1. LaAu2Zn2 (space group I4/mmm): HSE ΔE_f -0.6 eV atom⁻¹
2. ordered In0.25Ga0.75P0.75Sb0.25 (space group P3m1): PET-MAD-S 1.6 (machine-learned potential) ΔE_f -0.3 eV atom⁻¹